According to r2SCAN+rVV10, glassy Si-Li-Ti-Al-O (cation ratio Si:Li:Ti:Al = 46:23:19:12) (remark: a learned potential made the glass) has a density of 2.625 g/cm³, an E of 75.021 GPa, an average cation coordination number of 4.175, an average bond length d_avg of 1.780 Å and a formation energy per atom (E_form) of -2.990 eV/atom.
At the r2SCAN+rVV10 level, glassy Si₃₈.₄O₃₁.₄N₃₀.₂ (remark: a learned potential made the glass) shows a density of 2.68 g/cm³.
At the r2SCAN+rVV10 level, amorphous Hf74Sr26 oxide (remark: a learned potential made the glass) shows a density of 8.077 g/cm³, an E of 116.540 GPa, an average cation coordination number of 6.388, an average bond length d_avg of 2.234 Å and a formation energy per atom (E_form) of -3.652 eV/atom.
According to r2SCAN+rVV10, glassy Si₁₉.₄Al₁₂.₇La₅.₂O₅₆.₄N₆.₃ (remark: a learned potential made the glass) has a density of 3.260 g/cm³, an E of 90.384 GPa, an average cation coordination number of 4.464, an average bond length d_avg of 1.885 Å and a formation energy per atom (E_form) of -2.949 eV/atom.
At the r2SCAN+rVV10 level, glassy Zr₁₈.₈Si₁₈O₄₂.₃N₂₀.₉ (remark: a learned potential made the glass) shows a density of 4.25 g/cm³.
At the r2SCAN+rVV10 level, amorphous Si37Ge23Te40 (remark: a learned potential made the glass) shows a density of 4.44 g/cm³.
According to r2SCAN+rVV10, glassy Al-Na-Si-O (cation ratio Al:Na:Si = 64:26:10) (remark: a learned potential made the glass) has a density of 2.755 g/cm³, an E of 95.492 GPa, an average cation coordination number of 4.573, an average bond length d_avg of 1.983 Å and a formation energy per atom (E_form) of -2.997 eV/atom.
At the a learned potential level, glassy Si-Ta-La-O (cation ratio Si:Ta:La = 60:25:15) shows a density of 4.099 g/cm³, a number density of atoms of 65.085 atoms/nm³ and an average cation coordination number of 4.777.
At the r2SCAN+rVV10 level, glassy Hf₃₀.₇La₃.₈O₆₂.₂N₃.₃ (remark: a learned potential made the glass) shows a density of 9.170 g/cm³, an E of 144.602 GPa, an average cation coordination number of 6.440, an average bond length d_avg of 2.160 Å and a formation energy per atom (E_form) of -3.631 eV/atom.
According to r2SCAN+rVV10, glassy Al-P-Li-O (cation ratio Al:P:Li = 51:29:20) (remark: a learned potential made the glass) has a density of 2.656 g/cm³, an E of 80.753 GPa, an average cation coordination number of 4.228, an average bond length d_avg of 1.762 Å and a formation energy per atom (E_form) of -2.866 eV/atom.
At the r2SCAN+rVV10 level, glassy germanium-tellurium-selenium (14 at.% Ge, 78 at.% Te and 8 at.% Se) (remark: a learned potential made the glass) shows a density of 5.39 g/cm³.
According to r2SCAN+rVV10, amorphous B64Al22Si14 oxide (remark: a learned potential made the glass) has a density of 2.096 g/cm³, an E of 45.917 GPa, an average cation coordination number of 3.451, an average bond length d_avg of 1.521 Å and a formation energy per atom (E_form) of -2.716 eV/atom.
At the a learned potential level, glassy Si₂₀.₁Mg₁₁.₃Sc₈.₉O₄₉.₆N₁₀.₂ shows a density of 2.909 g/cm³, a number density of atoms of 80.630 atoms/nm³ and an average cation coordination number of 4.611.
At the r2SCAN+rVV10 level, amorphous Ge22Sb18Te45Se15 (remark: a learned potential made the glass) shows a density of 5.416 g/cm³, an E of 21.006 GPa, an average CN of 2.710, an average bond length d_avg of 2.707 Å and a formation energy per atom (E_form) of -0.029 eV/atom.
According to r²SCAN, melt-quenched amorphous iron-chromium-boron (61 at.% Fe, 5 at.% Cr and 34 at.% B) (remark: a learned potential made the glass) has a density of 6.986 g/cm³, an average CN of 11.825, an average bond length d_avg of 2.388 Å and a formation energy per atom (E_form) of -0.015 eV/atom.
According to r2SCAN+rVV10, amorphous Al37Sr30B27Si6 oxide (remark: a learned potential made the glass) has a density of 3.264 g/cm³, an E of 63.517 GPa, an average cation coordination number of 4.779, an average bond length d_avg of 2.075 Å and a formation energy per atom (E_form) of -3.088 eV/atom.